rhombohedral AlGaF6 in R-3, neutral F self-interstitial, 32-atom cell
functional: GGA-PBE
largest on-site spin moment: 0.676 Bohr magnetons